Crystal & Symmetry & Case & Method & Result \\
\hline
yttrium zinc germanide YZnGe & #194 & (10-14) face & r²SCAN & work function φ 3.95 eV \\
epsilon-FeSi(110) slab & - & - & r²SCAN & E_surf 2.10 J m⁻² \\